DFT results

We ran r2SCAN+rVV10 on AgAl3P2Te2 (No. 115) and found that its net magnetic moment μ is 0.00 Bohr magnetons per atom.
We ran r2SCAN meta-GGA on an O_i center in Zr6SiSb2 (No. 189) and found that its binding energy of an extra oxygen atom to the host lattice is 4.02 eV, its relaxation volume of one O interstitial is 6.9 Å^3 and its O-induced change in net cell magnetic moment (one atom added) is 0.00 μ_B.
When Gd10Lu3Sc3O24 (No. 148) is calculated with r2SCAN meta-GGA (remark: the magnetic order is undecided), the net magnetic moment μ is 0.00 Bohr magnetons per atom.
When the (01-13) surface of Li2Ba2AgAsTe2 (P-3m1) is calculated with r2SCAN+rVV10, the surface energy γ is 0.52 J m-2.